We ran HSE on D1a WNi$_{4}$ (remark: doubtful: it includes the strain energy of another functional's geometry) and found that its formation energy from the elements is 0.1 eV per atom.
When the chromium titanium bromide CrTiBr$_{5}$ in Immm, no. 71 is calculated with GGA-PBEsol, the formation energy from the elements is -0.9 eV per atom.
We ran GGA-PBEsol on Mn$_{3}$SO$_{8}$ in P2, no. 3 (remark: not the ground state) and found that its formation energy from the elements is -1.4 eV per atom.
We ran GGA-PBEsol on the Nb-Pd-Au compound NbPd$_{2}$Au in R-3m, no. 166 and found that its formation energy from the elements is -0.2 eV per atom.
We ran r2SCAN+rVV10 on SnGeO$_{3}$ in P-31m, no. 162 and found that its formation energy from the elements is -1.5 eV per atom.
When CsCl-type LaIn in Pm-3m is calculated with AM05, the formation energy from the elements is -0.5 eV per atom.
We ran GGA-PBEsol on CaPb3 in Pm-3m and found that its formation energy from the elements is -0.4 eV per atom.
When MoW$_{2}$S$_{4}$Se$_{2}$ in P-3m1, no. 164 is calculated with r2SCAN+rVV10, the formation energy from the elements is -0.6 eV per atom.
When the Cr-Ru compound CrRu$_{5}$ in Cmmm, no. 65 is calculated with GGA-PBEsol, the formation energy from the elements is 0.1 eV per atom.
We ran GGA-PBEsol on Ti4AlGeC2 in P-6m2 and found that its formation energy from the elements is -0.8 eV per atom.
We ran LDA on Ni2Ir2GeSi in P4/mmm (remark: doubtful: it includes the strain energy of another functional's geometry) and found that its formation energy from the elements is -0.2 eV per atom.
We ran GGA-PBEsol on MnGeSe$_{3}$ in Cmcm, no. 63 and found that its formation energy from the elements is -0.2 eV per atom.